[HSE06 ΔSCF on r²SCAN+rVV10 geometries] (101) surface of α-cristobalite SiO2 with a single-silanol density of 4.9 nm⁻², C atom (bonded to 3 H and C; one of 2 alike) of intact adsorbed AlMe2(OiPr), coverage 0.61 per nm² (remark: not checked against measurements): C 1s BE shift from gas-phase Al(CH3)2(OiPr) (reference atom: C bonded to 3 H and C) = -0.24 eV